According to DFT-PBE, In2Ga2SbP3 (R3m) (remark: doubtful: the cell and its end members may not have kept one structure) has an E_mix (ref. InGaP2 and InGaSb2, both R3m) of 77.52 meV/atom.
According to SevenNet-l3i5 (machine-learned potential), InGaSbP (R3m) (remark: doubtful: the cell and its end members may not have kept one structure) has an E_mix (ref. InGaP2 and InGaSb2, both R3m) of -6.282 meV/atom.
At the PET-MAD-S 1.6 (machine-learned potential) level, In2Ga2Sb3P (R3m) (remark: doubtful: the cell and its end members may not have kept one structure) shows an E_mix (ref. InGaP2 and InGaSb2, both R3m) of 83.64 meV/atom.